First-principles data

With RPBE//rev-vdW-DF2, we obtain for the reaction Ru(acac)2(CO)2* → Ru(acac)(CO)2* + acac* on Ru(0001) precovered with 4.4 C2H5 per nm² (1.59 nm² cell, acac: acetylacetonate) (remark: the layer rearranges into a higher form than its reference, and a lower one may exist; the search may have missed a lower arrangement of the layer; a lower path may have been missed; any barrier to entering the layer is left out) an E_TS relative to the gas-phase reactant of 4.72 eV. With ωB97M-V//ωB97X-D3(BJ), we obtain for the W(NH2)2Cl4···NH3 precursor complex on the gas-phase protolysis pathway to W(NH2)3Cl3 + HCl (singlet) (remark: not checked against measurements) a H(298 K) − ΣH(free reactants, 298 K) of -64.6 kJ mol⁻¹.